DFT results

YCoSi2 in Cmcm, no. 63, r2SCAN structure, axes c < a < b by LAK + Boltzmann transport with a constant mean free path (remark: the same calculation in r2SCAN missed its lab check; so anisotropic that a polycrystal's value can lie far from the mean) → weak-field ordinary Hall coefficient at 295 K with the magnetic field along the a axis 2.50 ×10⁻¹⁰ m³/C, weak-field ordinary Hall coefficient at 295 K with the magnetic field along the b axis 0.751 ×10⁻¹⁰ m³/C, low-field ordinary Hall coefficient R_H at 295 K for B ∥ c 1.78 ×10⁻¹⁰ m³/C, ordinary R_H at 295 K (low-field limit, directional average, negative if electron-like) 1.68 ×10⁻¹⁰ m³/C
hydrogen-covered silicon (111) surface, reaction H* + H* → H2(g) (recombinative desorption) at two neighbouring top atoms (Si-H and Si-H), 1.15 nm² cell by transition-state theory on r²SCAN+rVV10 (remark: this method missed its lab check on barriers) → log₁₀ of the first-order rate constant for barrier crossing at 400 °C, in s⁻¹ -3.8, log₁₀ of the first-order rate constant for barrier crossing at 600 °C, in s⁻¹ 0.2, log₁₀ of the first-order rate constant for barrier crossing at 800 °C, in s⁻¹ 2.8, log₁₀ of the first-order rate constant for barrier crossing at 1000 °C, in s⁻¹ 4.6
β-Si3N4(0001) with surface densities of 6.0 nm⁻² for NH2 and 6.0 nm⁻² for NH, band of the N-H stretch of hydrogen-bonded NH2 bonded to Si (one mode per cell) at the reacting site after the step N-H* + Hf(NEtMe)4 → N-Hf(NEtMe)3* + HNEtMe, 1.5 nm² cell by DFT (PBEsol) (remark: not checked against measurements; the product may have lower forms) → surface-normal component of the infrared intensity per cell 82 km/mol
monoclinic (P21/c) HfO2 with N on 9.38% of the anion sites and compensating vacancies on 4.69% of the O sites, stress-free, Hf32O55N6 cell by r²SCAN+rVV10 → monoclinic cell angle 98.7 deg, V/N_cation 34.28 Å³
non-crystalline In-Zn oxide of metal composition In:Zn = 1:1, In atom (bonded to 5 O; 2.83 Å from the defect) at an O vacancy (charge 0; the missing O was bonded to 3 In and 1 Zn; nearest metals In at 2.0 Å, In at 2.4 Å, Zn at 2.6 Å, In at 2.8 Å and Zn at 3.4 Å) by LAK on r²SCAN geometries (remark: such values missed their lab check, which had only other elements; a learned potential made the glass; the sign means little, as η is near 1) → C_Q (e²qQ/h) of ¹¹⁵In 340 MHz
gas-phase dissociative ionization e⁻ + GeH3Ph → GeH3 + Ph⁺ + 2 e⁻ by r²SCAN-D4//ωB97X-D3(BJ) (remark: not checked against measurements) → thermodynamic threshold energy at 0 K 11.67 eV
wurtzite AlN, P atom occupying an Al lattice site, neutral, 1e20 defects/cm³ by r²SCAN + T-matrix and Boltzmann transport (remark: this method missed its lab check) → ⟨τ_ph-def⁻¹⟩ at 2 THz (mass difference only) 0.0025 ns⁻¹, ⟨τ_ph-def⁻¹⟩ at 3 THz (mass difference only) 0.014 ns⁻¹, ⟨τ_ph-def⁻¹⟩ at 4 THz (mass difference only) 0.047 ns⁻¹, ⟨τ_ph-def⁻¹⟩ at 6 THz (mass difference only) 0.37 ns⁻¹, ⟨τ_ph-def⁻¹⟩ at 8 THz (mass difference only) 2.5 ns⁻¹, ⟨τ_ph-def⁻¹⟩ at 12 THz (mass difference only) 2.9 ns⁻¹
Cl-covered Ru(0001) (4.0 Cl atoms per nm² on the terrace), etch step *RuO + *Cl → RuOCl(g) (the Ru is an adatom, and takes Cl from the terrace), 1.01 nm² cell by r²SCAN+rVV10 (remark: not checked against measurements; a structure isn't fully relaxed; the open-shell product is less sure; the product is barely a minimum) → energy change on desorption of the gaseous product 4.75 eV
the gas-phase dissociation SiMe3(NCO)⁺ → SiMe2(NCO) + CH3⁺ by ωB97M-V//ωB97X-D3(BJ) (remark: not checked against measurements) → dissociation energy D_0 4.13 eV
a-InGaZnO4 (low density, 5.24 g/cc), O atom (bonded to 1 In, 1 Ga and 1 Zn; 3.00 Å from the defect) at interstitial H (charge +1; as a hydroxyl; nearest metals Ga at 2.5 Å, Ga at 2.6 Å, Zn at 2.6 Å, In at 2.7 Å and Ga at 2.9 Å) by HSE06 on r²SCAN geometries (remark: such values missed their lab check; a learned potential made the glass) → C_Q(¹⁷O) -4.84 MHz
ζ-CoZn13, r2SCAN structure, axes c < b < a by DFT (r2SCAN) → average Fermi velocity 9.34 ×10⁵ m/s
splitting of chemisorbed CH3C into adsorbed CH2C and a hydrogen adatom on Al-terminated Al3Ti(110) by r²SCAN+rVV10//rev-vdW-DF2 (remark: not checked against measurements) → reaction energy E_rxn, non-interacting separate adsorbates 0.25 eV
TiN(001)/m-ZrO2(010)/TiN(001) (+5.5 O/nm²), O atom (bonded to 1 Ti at 1.78 Å and 1 Zr at 2.04 Å with an angle of 149°; 2.0 Å from the defect's centre; 2.0 Å into the monoclinic ZrO2(010) from the electrode's outer plane) at a Ti vacancy (in the electrode's outer plane) in a stack by PBEsol ΔSCF on r²SCAN geometries (remark: atoms' shifts narrowly missed their lab check; one small model of the interface; includes a wider rearrangement of the stack; atoms move off their sites; the shift's zero is unsure by a few tenths of an eV) → O 1s CLS vs. the average BE 3–5.5 Å from the metal in defect-free m-ZrO2(010) -0.34 eV, initial-state contribution to the O 1s core-level shift relative to the average line 3 to 5.5 Å from the metal in defect-free monoclinic ZrO2(010) 0.13 eV, final-state term of ΔE_B(O 1s) relative to the mean E_B at 3–5.5 Å from the metal in defect-free monoclinic ZrO2(010) -0.47 eV
wurtzite GaN with Sb on 25% of the cation sites, stress-free, one quasi-random Ga36Sb12N48 cell, single domain by DFT (r2SCAN) (remark: not checked against measurements) → piezoelectric coefficient e31 0.34 C/m2, piezoelectric coefficient e15 -0.37 C/m2, e31,f 0.45 C/m2
LaB2C2 in P4/mbm, no. 127, r2SCAN structure by r²SCAN + Boltzmann transport with a constant mean free path (remark: not checked against measurements) → three-axis average of the transverse orbital MR at a field-mean free path product of 100 T nm 0.41 %, three-axis average of the transverse orbital MR at a field-mean free path product of 1000 T nm 13 %, longitudinal orbital MR (three-axis average, field × mean free path = 100 T nm) 0.089 %, longitudinal orbital MR (three-axis average, field × mean free path = 1000 T nm) 3.3 %
gaseous LuI3, name: lutetium triiodide by B2GP-PLYP-D3(BJ)//ωB97X-D3(BJ) (remark: not checked against measurements) → vertical ionization potential 9.40 eV, adiabatic ionization energy 9.09 eV, AEA 1.70 eV
bare NiSi(010), in the setting Pnma, whose b is the shortest axis, O atom (in C5CrO5; bonded to C, and to Si of the surface) of reacted Cr(CO)6 (split into C5CrO5 (on Ni and Si) and CO (on Ni)), coverage 0.89 per nm² by r²SCAN on r²SCAN+rVV10 geometries (remark: the thin slab distorts; the surface is metastable, as it has a lower form; other products may be lower) → atoms-in-molecules (AIM) charge on O in the ground state -1.37 e, QTAIM charge of O in the presence of the core hole, including the hole's charge -0.86 e, core-hole-induced increase in the adsorbate's Bader electron count (overestimates CT) 0.69
pair of neutral Ne and Cd atoms in vacuum, lowest electronic state found, spin-unrestricted by scalar-relativistic r²SCAN → spin-squared expectation value ⟨S²⟩ at 0.2 Å 2.02, spin-squared expectation value ⟨S²⟩ at 0.25 Å 2.01, spin-squared expectation value ⟨S²⟩ at 0.3 Å 2.01, spin-squared expectation value ⟨S²⟩ at 0.35 Å 2.01, spin-squared expectation value ⟨S²⟩ at 0.4 Å 2.06, spin-squared expectation value ⟨S²⟩ at 0.45 Å 2.07
Al in Fm-3m, Mn on Al's site by RPBE (remark: the same calculation in PBEsol missed its lab check) → principal value of the isotropic elastic dipole tensor, P (positive = expansive) -3.8 eV
Ir(CH3NC(CH3)NCH2)(CO)2* → Ir(CO)2* + CH3NC(CH3)NCH2* on Ir(111) by r²SCAN+rVV10//rev-vdW-DF2 (remark: the same calculation in rev-vdW-DF2 missed its lab check) → activation barrier relative to the adsorbed reactant 0.29 eV
one Mo atom on a free-standing pristine ZrS2 monolayer with the octahedral 1T structure, where it lands, in a periodic sheet of 48 atoms by HSE06+rVV10 on r²SCAN+rVV10 geometries → ε_HOMO relative to E_vac on the atom's side -6.20 eV, LUMO energy relative to the vacuum level on the atom's side -4.57 eV
ZnO (P63mc) with Si on 1.39% of the Zn sites (5.9×10²⁰ cm⁻³), periodic array of neutral dopants, at the undoped r2SCAN lattice, no spin-orbit coupling by LAK on r²SCAN geometries (remark: not checked against measurements) → change in VBM energy due to doping, with the host atom cores as reference -0.014 eV, remaining spectral weight at the top of the valence band 91 %, VBM weight on Si 0.0 %, conduction-band shift ΔE_c relative to the undoped crystal, aligned at the host cores -0.062 eV, retained spectral weight at the conduction band minimum (CBM) 98 %, Si share of the CB edge 0.5 %
D022 NbNi3, r2SCAN structure by hybrid DFT (HSE06) → specific Sharvin conductance, (001) plane 0.418 ×10¹⁵ S/m², specific Sharvin conductance, (100) plane 0.591 ×10¹⁵ S/m², specific Sharvin conductance, (110) plane 0.650 ×10¹⁵ S/m², specific Sharvin conductance, (101) plane 0.563 ×10¹⁵ S/m², specific Sharvin conductance, (111) plane 0.626 ×10¹⁵ S/m²
hydroxylated monoclinic ZrO2(-111), with 4.5 bridging OH per nm², reaction [C2H5O]* + MoO2Cl2 → Cl* + [C2H5O]MoO2Cl at a full inhibitor layer of ethanol (bound by EtOH + OH* → C2H5O* + H2O; 4.5 per nm²), 1.33 nm² cell by r²SCAN+rVV10 (remark: not checked against measurements; other bonds change too) → overall reaction energy, separated reactants to separated products -0.01 eV
Mo–O bond cleavage in MoO2(OH)-OMoO2OH (a cluster model of MoO3) by HF together with H3O⁺ in aqueous solution, 3 further explicit waters, etchant at 1 mol/L, its parts already together, a path on which the metal first binds the new group by LC-ωPBE-D3(BJ)/SMD//B3LYP-D4 (remark: this method missed its lab check; rough, as its top isn't a saddle; B3LYP-D4 and ωB97M-V disagree, so the saddle may be misplaced; the metal has fewer neighbors than in many solids, so may react far more easily than its film; the metal may hold too few waters; ωB97M-V's barriers on metals are below measured ones; forms with a further bridge, which can be much lower, were left out) → Gibbs energy of activation at 25 °C taken as the largest increase from the reactants or any preceding minimum 36.1 kJ/mol, log10 of the Eyring rate constant per bond (s⁻¹) at 25 °C and 1 M preassociated etchant 6.5
CH4 adsorbed on bare Ta(110), coverage 0.81 per nm², intact by r²SCAN+rVV10 → closest nonbonded contact between adsorbate H and surface Ta 3.32 Å, largest-magnitude change in C-H bond length on adsorption (signed) 0.003 Å
unsupported ultrathin film of rutile-phase TiO2 (P42/mnm) consisting of 6 cation planes parallel to (110), 2×1 cell, bare by r²SCAN+rVV10 (remark: not checked against measurements; these methods wrongly put other TiO2 phases below rutile) → formation energy from the bulk rutile polymorph (P42/mnm) 173.1 meV per cation
bare W(100) slab, one impact of a neutral 15 eV He atom, incident along the normal, on a line that passes 1.18 Å from W at the top and 1.37 Å from W 1.5 Å below the top, slab at 0 K by r²SCAN+rVV10 on r²SCAN geometries (remark: not checked against measurements; one trajectory, not a mean) → lasting energy change (of the relaxed slab holding the He and whatever left it, at rest, over the untouched slab and the free projectile) 5.56 eV
hafnon (HfSiO4), antisite Si on the Hf sublattice, charge +1, spin 1/2, about C1 symmetry, nucleus: O with 1 Si at 1.63 Å and 2 Hf at 2.13 to 2.23 Å, 2.67 Å from the atom with the most spin by hybrid DFT (HSE06) (remark: a lower, rearranged state exists) → isotropic ¹⁷O HFCC -5.42 MHz, uniaxial hyperfine constant b of the oxygen-17 nucleus (A∥ = a + 2b) -7.24 MHz, quadrupolar coupling constant χ of oxygen-17 -2.58 MHz, quadrupolar asymmetry parameter η_Q 0.79, local spin population from Voronoi analysis 0.039 electrons, s-projected spin magnetization within the atom's PAW sphere 0.001 electrons
RhSi in Pnma, (100) surface, outer planes as cut: Rh2/Si/Si/Rh2 at depths of 0.0/1.0/1.8/2.8 Å, axes: 5.6 × 3.1 × 6.4 Å by r²SCAN+rVV10//rev-vdW-DF2 (remark: not checked against measurements) → vacuum work function 4.46 eV
baddeleyite-type HfO2, F atom occupying an O lattice site paired with a C atom occupying an O lattice site, charge +2, spin 1/2, on the O site with 3 Hf at a mean 2.08 Å and the O site with 3 Hf at a mean 2.08 Å, about C1 symmetry, nucleus: O with 4 Hf at 2.12 to 2.25 Å, 3.19 Å from the atom with the most spin by r²SCAN on HSE06 geometries → quadrupolar coupling constant χ of oxygen-17 -0.88 MHz, local spin population from Voronoi analysis 0.018 electrons
elementary step CHNH* → CH* + NH* on Al-terminated γ-phase TiAl(110) by harmonic transition-state theory on rev-vdW-DF2 (remark: this method missed its lab check on barriers) → 200 °C forward rate constant, log10(k/s⁻¹) 9.7, 300 °C forward rate constant, log10(k/s⁻¹) 10.4, 400 °C forward rate constant, log10(k/s⁻¹) 10.8, log10 of the reverse rate constant in s⁻¹ at 300 °C, per site at unit coverages -2.3